Computed values

Calculations on monoclinic β-Ga<sub>2</sub>O<sub>3</sub> (C2/m) with 1.67% of the Ga atoms replaced by Pb (6.3×10²⁰ cm⁻³) (ordered array of neutral impurities, 6 nearest-neighbor O, pure host's r2SCAN lattice, local symmetry C<sub>s</sub>, spin-orbit coupling neglected) with TASK on r2SCAN geometries (remark: not checked against measurements; another form is close in energy, and other methods may prefer it) yield a net magnetisation per impurity atom of 1 μ_B, an on-site magnetic moment of lead of 0.38 μ_B and a spin magnetic moment on the atoms coordinating Pb of 0.61 μ_B. Calculations on c-Si (Fd-3m) containing 1.5×10²¹ Mg atoms per cm³ on lattice sites (3.12 at.%) (non-SOC calculation, ordered array of neutral impurities, host at its undoped r2SCAN lattice constants) with HSE06 on r2SCAN geometries (remark: not checked against measurements; unreliable, as the coarse k-mesh may polarize the carriers falsely; its carriers are neither clearly free nor bound) yield a net magnetisation per impurity atom of 2 μ_B, an on-site magnetic moment of magnesium of 0.06 μ_B and a spin magnetic moment on the atoms coordinating Mg of 0.45 μ_B. Calculations on 3C-SiC (F-43m) with Mg on 6.25% of the Si sites (3.0×10²¹ cm⁻³) (periodic array of neutral dopants, at the undoped r2SCAN lattice, no spin-orbit coupling) with HSE06 on r2SCAN geometries (remark: not checked against measurements; unreliable, as the coarse k-mesh may polarize the carriers falsely; its carriers are neither clearly free nor bound) yield a net magnetisation per impurity atom of 2 μ_B, an on-site magnetic moment of magnesium of 0.06 μ_B and a spin magnetic moment on the atoms coordinating Mg of 0.76 μ_B. Calculations on 2H-WSe2 (P63/mmc) with Sb on 6.25% of the Se sites (2.0×10²¹ cm⁻³) (bulk layered crystal, periodic array of neutral dopants, at the undoped r2SCAN+rVV10 lattice, no spin-orbit coupling) with r2SCAN on r2SCAN+rVV10 geometries (remark: not checked against measurements) yield a net magnetisation per impurity atom of 0.64 μ_B, an on-site magnetic moment of antimony of 0.10 μ_B and a spin magnetic moment on the atoms coordinating Sb of 0.21 μ_B. With LAK on r2SCAN geometries, we obtain for 3C-SiC (F-43m) with Mg on 1.56% of the Si sites (7.6×10²⁰ cm⁻³) (periodic array of neutral dopants, at the undoped r2SCAN lattice, no spin-orbit coupling) (remark: not checked against measurements) a net magnetisation per impurity atom of 2 μ_B, an on-site magnetic moment of magnesium of 0.06 μ_B and a spin magnetic moment on the atoms coordinating Mg of 0.70 μ_B. With LAK on r2SCAN geometries, we obtain for InAlP<sub>2</sub> (P-4m2) with Ge replacing 1.56% of the P atoms, i.e. 3.4×10²⁰ Ge atoms per cm³ (chemically ordered alloy, periodic neutral impurities, r2SCAN lattice of the undoped host, spin-orbit coupling neglected) (remark: not checked against measurements) a net magnetisation per impurity atom of 1 μ_B, an on-site magnetic moment of germanium of 0.21 μ_B and a spin magnetic moment on the atoms coordinating Ge of 0.14 μ_B. With r2SCAN, we obtain for Ge-doped InAlP<sub>2</sub> (P-4m2, 3.12% of Al sites substituted, 3.4×10²⁰ cm⁻³) (chemically ordered alloy, periodic neutral impurities, r2SCAN lattice of the undoped host, spin-orbit coupling neglected) (remark: not checked against measurements) a net magnetisation per impurity atom of 0.91 μ_B, an on-site magnetic moment of germanium of 0.15 μ_B and a spin magnetic moment on the atoms coordinating Ge of 0.28 μ_B. Calculations on SiC (polytype 3C, space group F-43m, dopant Mn, Si-site dopant occupancy 3.12%, concentration 1.5×10²¹ cm⁻³) (non-SOC calculation, ordered array of neutral impurities, host at its undoped r2SCAN lattice constants) with HSE06 on r2SCAN geometries (remark: not checked against measurements) yield a net magnetisation per impurity atom of 3 μ_B, an on-site magnetic moment of manganese of 3.34 μ_B and a spin magnetic moment on the atoms coordinating Mn of -0.44 μ_B.